Within PBE+D3(BJ), InGaSe2 (P63mc) (-1.5% biaxial strain in the (0001) plane) is found to have an ε_⊥ (normal to the (0001) plane) of 0.832 %.